First-principles data

According to r2SCAN+U, LiCuO2 (I41/amd) has an enthalpy of formation of -1.2 eV atom⁻¹.
According to r2SCAN, orthorhombic LaHfTaO6 (P2_12_12_1, orthorhombic) has an enthalpy of formation of -3.6 eV atom⁻¹.
According to r2SCAN, orthorhombic LiHf2ZrOs2Ir3Al2Si (Imm2, orthorhombic) has an enthalpy of formation of -0.8 eV atom⁻¹.
In the lab, VO2 (monoclinic, P21/c) shows a formation enthalpy of -713.8 kJ/mol (298 K). According to r2SCAN+U, B-phase VO2 has an enthalpy of formation of -2.5 eV atom⁻¹.